Calculated properties

3C-gallium monophosphide, gallium–phosphorus divacancy, charge +1, spin 1/2, about Cs symmetry, nucleus: P with 4 Ga at 2.36 to 2.38 Å, 3.86 Å from the atom with the most spin, mean of 2 alike | HSE06 (remark: the isotropic part lacks core polarization) | isotropic ³¹P hyperfine coupling a 33.6 MHz | axial ³¹P hyperfine coupling b (A∥ = a + 2b) 17.8 MHz
wurtzite beryllium monoxide in P6_3mc, hexagonal, H substituting for O, charge state -1, off-site H (interstitial–vacancy-like), free-carrier scattering neglected, directionally averaged | HSE06 (partly with r²SCAN force constants) + T-matrix and Boltzmann transport (remark: the same calculation in r2SCAN missed its lab check on dopants that give free carriers; the defect's scattering is probably a little low) | lattice thermal conductivity at 300 K (1e17 defects/cm³) 382 W/(m K) | lattice thermal conductivity at 300 K (1e18 defects/cm³) 376 W/(m K) | lattice thermal conductivity at 300 K (1e19 defects/cm³) 327 W/(m K) | lattice thermal conductivity at 300 K (1e20 defects/cm³) 167 W/(m K) | lattice thermal conductivity at 300 K (1e21 defects/cm³) 53.2 W/(m K)